Formula  Space group  Theory  Result
Hf<sub>2</sub>CoB<sub>2</sub>  P4/mbm, no. 127  r2SCAN  bare intraband plasma frequency ħω_p 3.30 eV; unscreened plasma energy (minimum over polarisation directions) 3.23 eV; energy of the lowest plasmon mode 20.05 eV; percentage of solar radiation absorbed by an opaque slab 51 %; luminous transmittance T<sub>lum</sub> for a 10 nm thin film 27 %; hyperbolic bandwidth 0.00 eV
ZrFeAs<sub>2</sub>  P4/nmm, no. 129  r2SCAN  bulk resistivity times mean free path along the axis where the product is largest 107 ×10⁻¹⁶ Ω m²